First-principles data

## the reaction MoBr* → Mo* + Br* on Si-terminated tetragonal MoSi2(112) precovered with 12.1 O per nm², 1.24 nm² cell
harmonic transition-state theory on RPBE//rev-vdW-DF2 results
remark: the surface itself rearranges; the layer rearranges into a higher form than its reference, and a lower one may exist; an adsorbed atom has sunk below the surface; the layer has a lower arrangement that the search missed; may include a further rebuilding of the surface
common logarithm of the rate constant of the back reaction in s⁻¹ per site, at 300 °C and unit coverages: 3.8

## GaN(0001), with three Cl for every four top Ga atoms, reaction Ga(dmae)* + Cl* + Hdmae(g) → Ga(dmae)2* + HCl(g) (dmae = 2-dimethylaminoethoxide) at a top Ga atom (originally bonded to 3 N and 2 Cl), 1.05 nm² cell
rev-vdW-DF2//r2SCAN+rVV10 results
remark: not checked against measurements; a state may be metastable; crowded by its periodic images; the polar slab has an unscreened field
ligand uptake energy (negative = exothermic): 0.45 eV